Calculated properties

rutile-type SiO$_{2}$ by RPA on RPBE's orbitals, for r²SCAN's lowest face -> surface energy by the RPA 1.37 J/m²
Ba$_{4}$N$_{2}$Cl (space group R-3m) by r²SCAN+rVV10 -> bulk modulus 29 GPa
Cr-Fe-Sn compound CrFeSn$_{4}$ (space group I422) by r2SCAN -> largest atomic moment 3.03 μB, magnetisation 0.00 T, size of the spin polarisation at Fermi level 0.00 %, lead of parallel spins over the best other order -62 meV per magnetic atom
InCs$_{2}$BTe$_{5}$ (space group P1) by r²SCAN+rVV10 -> density 4.89 g/cm³, energy above competing phases 70 meV/atom, cohesive energy 3.16 eV/atom
Cu$_{2}$Sr$_{8}$Li$_{3}$Si$_{4}$I$_{2}$Cl$_{3}$ (space group R-3m) by r²SCAN+rVV10 -> formation energy -1.15 eV per atom
BiMgO3 (space group R3), (2-1-13) surface by r2SCAN (remark: may be polar) -> surface energy 0.66 J/m²
Li2Ag15GaBr18 (space group P31m), no spin by r²SCAN+D4 -> formation energy -0.54 eV per atom
nickel vanadium oxide (NiV$_{2}$O$_{6}$) (space group C2/m) by r²SCAN+U (remark: the magnetic order is undecided) -> largest atomic moment 1.69 μB, magnetisation 0.21 T, lead of parallel spins over the best other order 0.0 meV per magnetic atom
gadolinium magnesium zirconium oxide (Gd$_{2}$MgZrO$_{6}$) (space group Ibca) by HSE06, of the electrons alone, at long wavelengths -> birefringence 0.048, refractive index 1.931
Sr4GeTe2 (space group Cc), (20-1) surface by r²SCAN+rVV10 (remark: may be polar) -> surface energy 0.70 J/m²
magnesium nickel oxide (Mg$_{4}$NiO$_{5}$) (space group C2/c) by r2SCAN -> formation energy -2.54 eV per atom
SnCrFeNiO$_{6}$ (space group R3) by r²SCANh -> formation energy -1.91 eV per atom
Zr$_{8}$Ge$_{8}$Sb$_{2}$AsTe$_{5}$ (space group Pmm2) by r2SCAN -> calculated band gap 0.00 eV
Zr$_{5}$InB$_{8}$Bi (space group P3m1) by r²SCAN+rVV10 -> mean surface energy of the equilibrium shape 0.76 J/m², share of the equilibrium shape on its main form of face 80 %, flatness of the equilibrium shape 7.47, elongation of the equilibrium shape 1, sphericity of the equilibrium shape 0.50, formation energy of a 5 nm particle -0.744 eV per atom
Ru-Ir-Zn compound RuIr$_{2}$Zn$_{9}$ (space group P6$_{3}$/mmc), (0001) face by the study of adsorption in HSE06+D4 (starting from r²SCAN's structures) -> adsorption energy of C by HSE06+D4 4.20 eV, adsorption energy of CH3 by HSE06+D4 0.62 eV, adsorption energy of C less that of CH3 by HSE06+D4 3.58 eV
RaPt2 (space group P6/mmm), (11-22) surface by r²SCAN+rVV10 -> work function 3.59 eV
barium tin ruthenium oxide (Ba$_{3}$Sn$_{2}$RuO$_{9}$) (space group P4/mmm) by r2SCAN -> volume 13.7 Å³ per atom
Ba-Sr-Ir compound BaSrIr (space group F-43m) by r²SCAN+rVV10 -> magnetic moment 0.00 μB per atom
strontium cobalt niobium oxide (Sr$_{3}$CoNbO$_{7}$) (space group Aea2) by HSE06 -> formation energy -2.63 eV per atom
Pt3Au (space group R-3m), (0001) surface by the study of adsorption in the RPA (on RPBE's orbitals and structures) -> energy of CO on one atom less that at its best other site, in the RPA -0.12 eV
vanadium tungsten oxide (VWO$_{5}$) (space group P4/n) by r²SCAN+U+rVV10 -> largest atomic moment 0.69 μB, magnetisation 0.00 T, lead of parallel spins over the best other order -4.7 meV per magnetic atom
HfPO$_{3}$N (space group P4$_{1}$) by r2SCAN -> volume 9.7 Å³ per atom
strontium palladium hydride (Sr$_{2}$Pd$_{3}$H$_{9}$) (space group P4/mmm) by r2SCAN -> magnetic moment 0.00 μB per atom
Ca3Al2Si3O12 (space group Ia-3d) by r2SCAN -> formation energy -3.31 eV per atom; vs experimental value: formation enthalpy -6632.8 kJ/mol (grossular, 298 K, calorimetry)